Computed values

Compound, Space group, System, Method, Remark, Hole effective mass m_h* harmonically averaged over directions [mₑ]
CsGaTe2, "C2/c, monoclinic", "-3% biaxial strain parallel to (010), zero out-of-plane strain", PBEsol, doubtful, 0.660